Computed values

crystal; symmetry; system; theory; remark; result; measured
Eu3Bi2; P-3m1; -; DFT-HSE06; -; formation enthalpy -1.03 eV per atom; -
ZnPdScY; Amm2; -; PET-OMat-S (machine-learned potential); -; cell volume per atom 21.2 Å3/atom; -
NaFeS3; R-3; -; DFT-PBEsol; without LO-TO splitting; highest-frequency Γ mode without LO–TO splitting 437 1/cm; -
SiGeCl4; Pmn21; +3% biaxial strain in the (100) plane; HSE06+D3; without LO-TO splitting; highest-frequency Γ mode without LO–TO splitting 611 1/cm; -
PdTiGe; P-62m; uniaxial ε_[11-20] = +1%, ε⊥ = 0; N12; -; "average DOS within approximately ±0.2 eV of the Fermi level 0.494 states/eV per atom; strain energy 1.027 meV atom⁻¹; uniaxial stress σ (positive in tension) 2.542 GPa"; -
ordered RbAuSe0.5S0.5; Amm2; -; DFT (LDA); -; cell volume per atom 28.1 Å3/atom; -
CrAuSe2; R3m; -; PET-OMat-S (machine-learned potential); -; cell volume per atom 21.4 Å3/atom; -
AlGa3NAs3; Pm; -; SOGGA11; -; cell volume per atom 19.2 Å3/atom; -
ordered Hg0.4Zn0.6S0.6Te0.4; R3m; -; DFT-PBEsol; without LO-TO splitting; highest-frequency Γ mode without LO–TO splitting 317 1/cm; -
CaF2; Fm-3m; -; DFT-PBEsol; -; "lowest ω_opt(Γ) (< 0 if imaginary) 248.9 1/cm; average lattice thermal conductivity at room temperature 8.768 W/(m K); κl,avg (300 K, no isotope scattering) 8.807 W/(m K)"; thermal conductivity 9.5 W/(m K) (298 K)
half-Heusler PdYSb; -; -3.6% isotropic strain within the (001) plane; MS1; -; calculated min. direct gap 1.011 eV; -
CNb2; P-3m1; -; DFT-r2SCAN; -; cell volume per atom 14.1 Å3/atom; -
PdRuHf2; Fm-3m; -; optB88-vdW; -; formation enthalpy -0.69 eV per atom; -
Y2AgAsTe2; I-4m2; -; DFT-PBEsol; -; formation enthalpy -0.77 eV per atom; -
LuKPo2; P6_3/mmc; -; MS2; doubtful: it includes the strain energy of another functional's geometry; formation enthalpy -1.03 eV per atom; -
CrW2Se4Te2; P3m1; uniaxial ε_[0001] = -3.6%, ε⊥ = 0; rVV10; "not the ground state; doubtful"; "strain energy 5.949 meV atom⁻¹; uniaxial stress σ (positive in tension) -2.557 GPa"; -
In2CuAgS4; I-42m; -; HSEsol; -; calculated energy band gap 1.00 eV; -
Sc3InO6; R-3; -; DFT-PBEsol; -; compression modulus 146 GPa; -
Al2CaTe4; P4/nbm; -1% isotropic strain within the (001) plane; DFT-r2SCAN; -; "strain energy 1.182 meV atom⁻¹; average in-plane stress (tensile positive) -0.605 GPa"; -
MgCaRb2F6; Fm-3m; -; DFT-r2SCAN; -; CBM effective mass 0.49 m0; -
FeInF6; P-1; -1% [11-20] uniaxial strain; DFT-r2SCAN; -; "ω_max(Γ) of the simulation cell 610.3 1/cm; highest spin moment of any atom 4.189 μ_B"; -
RbTaF6; Fm-3m; +3% uniaxial strain along [111]; evGW0@r2SCAN; -; calculated energy band gap 11.97 eV; -
CaRbCsBr4; I4mm; -; DFT-PBEsol; -; CBM effective mass 0.36 m0; -
AlYOSe2; P4/nmm; -; TPSS; doubtful: it includes the strain energy of another functional's geometry; formation enthalpy -2.01 eV per atom; -